According to r²SCAN+rVV10, the GaK3Te3(100) surface (P2_1/c) (KTe-terminated, with K beneath) has a surface energy of 0.22 J/m2.